Simulation summary

- α-cristobalite SiO2(101) with 2.4 OSiMe3 and 2.4 OH per nm², one impact of a neutral 25 eV Ar atom, incident along the normal, on a line that passes 1.79 Å from H 0.4 Å above the top and 1.19 Å from H 0.1 Å below the top, slab at 0 K, at the moment of the greatest force on the projectile: r2SCAN molecular dynamics (remark: one trajectory, not a mean) F<sub>projectile</sub> 25.9 eV/Å, projectile distance to the closest silicon atom 1.72 Å, height of the topmost host atom minus that of the projectile 2.79 Å
- initially bare Si(100), with buckled dimers (p(2×2)), after adding 13.5 F per nm², one impact of a neutral 25 eV Ar atom, incident along the normal, aimed at a point 0.1 Å from the highest atom, which is F, on a line that passes 0.10 Å from F 1.0 Å above the top and 1.01 Å from Si 0.2 Å below the top, slab at 0 K, at the moment of the greatest force on the projectile: r2SCAN molecular dynamics (remark: one trajectory, not a mean) F<sub>projectile</sub> 29.6 eV/Å, projectile distance to the closest fluorine atom 1.54 Å, E<sub>k</sub>(projectile) 10.92 eV